compound; space group; system; theory; result
Ti4RuNi3Si4; Pm; Sb substituting for Si (site 4 of 4), 1 in 8; HSE; electronic density of states near the Fermi level (within about 0.4 eV) 0.428 states/eV per atom
Sc2HfZn6; P6/mmm, hexagonal; -; HISS; calculated VBM–CBM gap 0.00 eV